Calculated properties

r2SCAN+rVV10 run on Bi2GeTe4 [R-3m] finished: mean atoms-in-molecules (AIM) charge on Bi = 0.75 e, mean atoms-in-molecules (AIM) charge on Ge = 0.48 e, mean atoms-in-molecules (AIM) charge on Te = -0.49 e
DFT-r2SCAN run on CeLa4N5 [I4] finished: mean atoms-in-molecules (AIM) charge on La = 1.75 e, mean atoms-in-molecules (AIM) charge on Ce = 1.91 e, mean atoms-in-molecules (AIM) charge on N = -1.78 e
r2SCAN+rVV10 run on LaPdSb [F-43m] finished: mean atoms-in-molecules (AIM) charge on La = 1.55 e, mean atoms-in-molecules (AIM) charge on Pd = -0.81 e, mean atoms-in-molecules (AIM) charge on Sb = -0.74 e
r2SCAN+U run on Cu5O2(SeO3)2Cl2 [P21/c] finished: mean atoms-in-molecules (AIM) charge on Cu = 1.20 e, mean atoms-in-molecules (AIM) charge on Se = 2.10 e, mean atoms-in-molecules (AIM) charge on Cl = -0.63 e, mean atoms-in-molecules (AIM) charge on O = -1.12 e
DFT-r2SCAN run on Ni2Y2Zn [C2/c] finished: mean atoms-in-molecules (AIM) charge on Y = 1.51 e, mean atoms-in-molecules (AIM) charge on Ni = -1.17 e, mean atoms-in-molecules (AIM) charge on Zn = -0.68 e
DFT-r2SCAN run on P3Pd2Pt2Sr2 [I-4m2] finished: mean atoms-in-molecules (AIM) charge on Sr = 1.43 e, mean atoms-in-molecules (AIM) charge on Pd = -0.20 e, mean atoms-in-molecules (AIM) charge on Pt = -0.67 e, mean atoms-in-molecules (AIM) charge on P = -0.37 e
r2SCAN+U run on Fe2NiO9Sr3 [P-3m1] finished: mean atoms-in-molecules (AIM) charge on Sr = 1.63 e, mean atoms-in-molecules (AIM) charge on Ni = 1.48 e, mean atoms-in-molecules (AIM) charge on Fe = 1.97 e, mean atoms-in-molecules (AIM) charge on O = -1.15 e
DFT-r2SCAN run on CLaPRu2 [Cmcm] finished: mean atoms-in-molecules (AIM) charge on La = 1.64 e, mean atoms-in-molecules (AIM) charge on Ru = 0.04 e, mean atoms-in-molecules (AIM) charge on C = -1.06 e, mean atoms-in-molecules (AIM) charge on P = -0.65 e